First-principles data

cubic zinc sulfide (110) grown on Ba2NF(10-14)
functional: r²SCAN+rVV10
interfacial work of separation: 1.02 J m⁻²
shortest interatomic distance across the interface: 1.90 Å
interface dipole: 3.66 eV

Cmcm Pd3Te2(010) on Fm-3m NaCl(100)
functional: r²SCAN+rVV10
remark: this method failed a lab check: work of separation
interfacial work of separation: 0.488 J m⁻²